Simulation summary

With DFT (PBE), we obtain for I(Te) (next to 1 Bi and 2 Sb) in a sheet of BiSbTe3 (1 in every 12 substituted) (remark: doubtful) a work function of 4.31 eV. With DFT-LDA, we obtain for La3YSe4 in Pm-3m a density of 6.609 g/cm³, a mean distance to the nearest neighbour of 2.955 Å, a lattice constant a of 5.910 Å, a mean distance from La to its 6 nearest neighbours of 2.955 Å and a mean distance from Y to its 6 nearest neighbours of 2.955 Å. Calculations on the (110) surface of HgTe in F-43m (4.7 Å film) with DFT (PBEsol) yield an ionization potential of 5.13 eV. In experiments on HgTe (F-43m), the ionisation energy is 5.5 eV (photoelectric threshold). With DFT (PBEsol), we obtain for an ordered AlP0.6As0.4(11-20) slab in R3m (thickness t = 7.9 Å) an electron affinity of 4.43 eV. With r2SCAN+D3(BJ), we obtain for a Nb2O5(010) slab in Pmmn (thickness t = 6.4 Å) an electron affinity of 3.76 eV. When Nb2O5 (phase not stated) is measured, the electron affinity is 4.25 eV (from conduction band minimum versus vacuum). Calculations on Ga(Al) (next to 6 Al, 6 Ni and 1 Pt) in PtNi3Al4 in R3 (x_Ga = 12.5%) with DFT (PBEsol) yield a lattice constant a of 6.585 Å, a lattice constant c of 8.109 Å, a mean distance from the doped site to its 13 nearest neighbours of 2.689 Å and a change in volume per atom of 0.108 %. With PBE+D3(BJ), we obtain for an isolated sheet of PbZrS2F2 in P4mm (3L) (remark: doubtful) a work function of 6.73 eV. With MEAM (force field), we obtain for Fe2Mn in P-3m1 (remark: not the ground state) a volume of 12.0 Å³ per atom.